Simulation summary

gas-phase reaction NiF2 → NiF + F by a collision-limit estimate on r2SCAN-D4//PBE0-D3(BJ) with Lindemann falloff (remark: not checked against measurements; the program warned about an electronic state) => log k upper limit (base 10, k in s⁻¹) at 300 °C and 100 Pa N<sub>2</sub> -35.3
gaseous Rh(Me-amd)(C2H4)2⁺, doublet, cation of: (N,N'-dimethylacetamidinato)bis(ethylene)rhodium by ωB97X-D3(BJ) => largest C2H4-Rh-N angle 163 degrees, angle between two Rh–N bonds 65 deg
InGaZnO<sub>4</sub> with an amorphous structure, Zn atom (with a share of the trapped electrons; neighbours O at 1.94, 1.96 and 2.09 Å; nearest metal In at 2.66 Å; 1.96 Å from the defect) at an O vacancy (charge 0; the missing O was bonded to 1 In, 2 Ga and 1 Zn; nearest metals In at 1.6 Å, Zn at 2.0 Å, Ga at 2.3 Å, Ga at 2.5 Å and Ga at 2.8 Å) by LAK on r2SCAN geometries (remark: such values missed their lab check; a learned potential made the glass) => ⁶⁷Zn C_Q 12.7 MHz, EFG asymmetry parameter η 0.71
CF2 adsorbed on AlN(0001), with NH2 on three in four of the top Al atoms and NH3 on the rest, coverage 1.00 per nm², intact by r2SCAN+rVV10 (remark: the slab has an unscreened polarization field; at best metastable, as a reacted form is lower in r2SCAN+rVV10) => Bader charge on the adsorbate (net, positive for electron loss) -0.13 e, VL shift upon adsorption 0.30 eV